formula & symmetry & system & method & result & experiment \\
\hline
trigonal Te & P3$_{1}$21 & +0.75% [11$\bar{2}$0] uniaxial strain & PBE+D3(BJ) & lattice constant a 4.299 angstrom; unit-cell parameter c 5.945 angstrom; density 6.648 g/cm3; avg. NN distance r$_{NN}$ 2.934 angstrom; shortest bond length from Te to its first coordination sphere 2.934 angstrom; distance from tellurium to the furthest atom in its first coordination sphere 2.936 angstrom & unstrained Te (hexagonal, P3121): a = 4.45, c = 5.92 Å; unstrained Te (hexagonal-rhombohedral, P3121): density 6.24 g/cm³ (293 K) \\
pyrite-type RuS$_{2}$ & - & 3 GPa & r2SCAN & lattice constant a 5.602 angstrom; density 6.241 g/cm3; avg. NN distance r$_{NN}$ 2.232 angstrom; shortest bond length from Ru to its first coordination sphere 2.348 angstrom; distance from ruthenium to the furthest atom in its first coordination sphere 2.348 angstrom; volumetric change -1.588 % & RuS2 (laurite, Pa-3) at ambient pressure: density 6.22 g/cm³ (from X-ray cell); RuS2 (pyrite, Pa-3) at ambient pressure: a = 5.6 Å (298 K, X-ray diffraction) \\
WGe$_{2}$ & I4/mmm & 3 GPa & PBEsol & lattice constant a 3.289 angstrom; unit-cell parameter c 8.154 angstrom; density 12.39 g/cm3; avg. NN distance r$_{NN}$ 2.667 angstrom; shortest bond length from Ge to its first coordination sphere 2.661 angstrom; distance from germanium to the furthest atom in its first coordination sphere 2.746 angstrom & WGe2 (MoSi2 type, I4/mmm): a = 3.337, c = 8.276 Å (W-rich limit of homogeneity range, quenched from 77 kbar synthesis, X-ray powder diffraction); WGe2 (MoSi2 type, I4/mmm) at ambient pressure: density 12.1 g/cm³ (X-ray density, Ge-rich limit of homogeneity range, X-ray powder diffraction) \\
LaFeSi & P4/nmm & -1.5% uniaxial strain along [001] & PBEsol & lattice constant a 4.055 angstrom; unit-cell parameter c 6.916 angstrom; density 6.508 g/cm3; avg. NN distance r$_{NN}$ 2.530 angstrom; shortest bond length from La to its first coordination sphere 2.976 angstrom; distance from lanthanum to the furthest atom in its first coordination sphere 3.278 angstrom & unstrained LaFeSi (Cu2Sb type, P4/nmm): a = 4.052, c = 7.179 Å \\
Hf$_{3}$WO$_{8}$ & Pmmm & - & PBEsol & lattice constant a 3.538 angstrom; unit-cell parameter b 4.960 angstrom; unit-cell parameter c 7.088 angstrom; density 11.31 g/cm3; avg. NN distance r$_{NN}$ 2.149 angstrom; shortest bond length from O to its first coordination sphere 2.128 angstrom & - \\
YScTa2O8 & P2 & +1.5% biaxial strain in the (010) plane & r2SCAN & lattice constant a 5.048 angstrom; unit-cell parameter b 5.606 angstrom; unit-cell parameter c 5.279 angstrom; density 6.944 g/cm3; avg. NN distance r$_{NN}$ 1.978 angstrom; shortest bond length from O to its first coordination sphere 1.895 angstrom & - \\
Mg3ZnF8 & Pmmm & - & PBEsol & lattice constant a 3.077 angstrom; unit-cell parameter b 6.572 angstrom; unit-cell parameter c 6.588 angstrom; density 3.618 g/cm3; avg. NN distance r$_{NN}$ 1.991 angstrom & - \\
EuFe$_{12}$Co & Fm$\bar{3}$c & - & PBE+U & lattice constant a 11.54 angstrom & - \\
Ag$_{3}$Cu$_{3}$Sn$_{2}$ & Pmm2 & under biaxial strain of +1.5% in the (001) plane & PBEsol & lattice constant a 4.557 angstrom; unit-cell parameter b 5.888 angstrom; unit-cell parameter c 4.856 angstrom; density 9.579 g/cm3; avg. NN distance r$_{NN}$ 2.729 angstrom; distance from copper to the furthest atom in its first coordination sphere 3.180 angstrom & - \\
BaSrHfTiO$_{6}$ & Pmmm & +0.75% [001] uniaxial strain & PBE & lattice constant a 4.103 angstrom; unit-cell parameter b 5.752 angstrom; unit-cell parameter c 5.810 angstrom; density 6.628 g/cm3; avg. NN distance r$_{NN}$ 2.184 angstrom; shortest bond length from Ti to its first coordination sphere 1.987 angstrom & - \\
PbZnSSe & R3m & - & PBEsol & lattice constant a 3.883 angstrom; unit-cell parameter c 20.07 angstrom; density 7.291 g/cm3; avg. NN distance r$_{NN}$ 2.659 angstrom & - \\
WMo2ReS8 & Cm & - & r2SCAN+D3(BJ) & lattice constant a 25.23 angstrom; unit-cell parameter b 3.164 angstrom; unit-cell parameter c 5.503 angstrom; density 6.341 g/cm3; avg. NN distance r$_{NN}$ 2.391 angstrom; β angle of the conventional unit cell 102.6 degrees & - \\